{"formula": "Ti5In", "sg": "No. 65", "xc": "LDA+SOC", "density of states within about 0.2 eV of the Fermi energy [states/eV per atom]": 1.362}
{"formula": "Ag5Cu3", "sg": "No. 38", "case": "+0.8% [010] uniaxial strain", "xc": "r2SCAN", "density of states within about 0.2 eV of the Fermi energy [states/eV per atom]": 0.257, "uniaxial tensile stress (negative in compression) [GPa]": 0.681}